Calculated properties

ordered Mg₀.₂₅Cd₀.₅Hg₀.₂₅Te (space group P4̄2m, #111), at 3 GPa by GGA-PBEsol => lowest zone-centre optic mode frequency (negative when imaginary) 12.14 cm^-1
AuCuZn (space group P3m1, #156) by r2SCAN+SOC (remark: doubtful: it includes the strain energy of another functional's geometry) => formation energy from the elements -0.1 eV/atom
Ta₈Au (space group I4/mmm, #139) by r²SCAN => atomic volume 18 Å3/atom
Ag₄Ni (space group C2/m, #12) by SOGGA (remark: doubtful) => magnetic moment per atom 0.0 μB per atom
W2O2Cl3F3 (space group Pm) by r2SCAN+rVV10 => electronic DOS in a window of about ±0.4 eV centered on the Fermi energy 0.614 states/eV per atom, ω_max(Γ) of the simulation cell 839.1 cm^-1
WTi2O6 (space group C2) by BLYP => calculated band gap E_g 0.0 eV
rocksalt CaTe (space group Fm3̄m, #225) by r²SCAN => polycrystalline Poisson's ratio ν (Hill average) 0.230, polycrystalline P-wave velocity 4.201 km s⁻¹, v_t (polycrystal) 2.488 km s⁻¹, elastic-constant Debye temperature T_D 256.8 K
ordered W₀.₅Mo₀.₅Rh (space group Pmm2, #25) by r²SCAN => resistivity ρ at 300 K 13 uOhm cm